First-principles data

Compound  System  Theory  Bader charge of the reacting Zr atom at the transition state [e]  Bader charge of the reacting F atom at the transition state [e]  Bader charge of the reacting H atom at the transition state [e]
β-ZrF4 (-111) surface  ligand transfer F* + Hhfac → hfac* + HF, which hands hfac to a top Zr atom (originally bonded to 6 F), cell area 1.80 nm²  r²SCAN+rVV10  2.90  -0.73  0.73